Computed values

Task: estimate the HSE06 result for cubic SnS₂ (tin(IV) sulfide) (space group Fd3̄m, no. 227) (uniaxial [001] strain of -2.4%).
Answer: computed band gap 2.0 eV
Experimentally, unstrained SnS2 (CdI2 type, P-3m1) has a band gap of 2.21 eV (single crystal, 300 K, indirect, allowed transitions, optical absorption).

Q: What does PBEsol give for rhombohedral Pb₃SnO₆ (space group R3̄, no. 148)?
A: The elastic constant C13 is 56.74 GPa, the elastic constant C33 is 157.1 GPa, the elastic constant C44 is 51.20 GPa, the Poisson's ratio (Hill average) is 0.294, the longitudinal speed of sound in a polycrystal is 4.227 km/s and the transverse speed of sound in a polycrystal is 2.284 km/s.

Task: estimate the OFR2 result for hexagonal TiGaB (space group P6̄m2, no. 187) (+0.5% equibiaxial strain in (0001)).
Answer: density of states within about 0.2 eV of the Fermi level 0.162 states/eV per atom, mean Fermi velocity 3.101 10⁵ m/s, energy relative to the unstrained cell 0.676 meV/atom and mean in-plane stress, positive in tension 2.172 GPa

Q: What does WC give for TaVCN (space group P63mc)?
A: The density of states within about 0.2 eV of the Fermi level is 0.428 states/eV per atom.